## Ti3MoSi4 (Pmmm)
vdW-DF-cx results
remark: doubtful: it includes the strain energy of another functional's geometry
formation energy: -0.48 eV/atom

## WNiP2 (P-3m1)
DFT-PBEsol results
formation energy: -0.50 eV/atom

## Sn2SiGeO8 (Pm)
DFT-r2SCAN results
remark: doubtful: it includes the strain energy of another functional's geometry
formation energy: -2.06 eV/atom

## Ag3Cu2NiSn2 (Pm)
PET-OMat-S (machine-learned potential) results
formation energy: 0.04 eV/atom

## CuSbF4 (Cmmm)
DFT (LDA) results
formation energy: -1.76 eV/atom

## iron orthoniobate (F222)
DFT-PBEsol results
remark: doubtful: it includes the strain energy of another functional's geometry
formation energy: -2.16 eV/atom

## Sc2Sb2S3Te3 (Cm)
DFT-PBEsol results
formation energy: -0.79 eV/atom

## Fe2Pt3Ni3 (P4mm)
DFT-PBE results
remark: doubtful: it includes the strain energy of another functional's geometry
formation energy: -0.14 eV/atom